Computed values

DFT (r2SCAN) predicts that orthorhombic Sc₃LaS₆ (space group Imm2) has a density of 3.449 g/cm3, a mean distance to the closest neighbouring atom of 2.559 Å, a lattice constant a of 6.993 Å, a cell parameter along the b axis of 9.701 Å, a lattice parameter c of 6.615 Å and an average distance from the S site to its 3 nearest neighbors of 2.576 Å. DFT (r2SCAN) predicts that tetragonal Li₃Ag₅ (space group P4/mmm) has a density of 6.644 g/cm3, a mean distance to the closest neighbouring atom of 2.831 Å, a lattice constant a of 2.896 Å, a lattice parameter c of 16.69 Å and an avg. 1NN shell distance (Li site) of 3.004 Å. DFT (r2SCAN) predicts that Nb4Re (space group I4/m) has a density of 10.78 g/cm3, a mean distance to the closest neighbouring atom of 2.776 Å, a lattice constant a of 7.304 Å, a lattice parameter c of 3.223 Å and an average distance from the Nb site to its 14 nearest neighbors of 3.007 Å. DFT (r2SCAN) predicts that cubic FeCaSrBeO₆ (space group F-43m) has a density of 3.863 g/cm3, a mean distance to the closest neighbouring atom of 2.035 Å, a lattice constant a of 7.916 Å and an average distance from the Be site to its 12 nearest neighbors of 2.805 Å.